DFT results

crystal  space group  functional  formation energy [eV/atom]
HfTi4W  Cmmm, #65  r2SCAN-L  0.05